Computed values

Crystal	Symmetry	Case	Method	Remark	Result
ScOCl	C2/m	-	HSE06+D3(BJ)	doubtful	hole effective mass mh* harmonically averaged over directions 1.413 m_0
tetragonal ordered Sc2Mg0.5Zn0.5Ga	No. 123	-	SevenNet-0 (machine-learned potential)	without LO-TO splitting	ω_max(Γ) 208 cm^-1
trigonal Au2In2Sb	No. 156	at 2 GPa	HSE06	-	near-Fermi-level density of states (DOS, window half-width ≈ 0.2 eV) 0.322 states/eV per atom
CaNbS3	Pm-3m	-	r2SCAN+SOC	-	volume 22 Å3/atom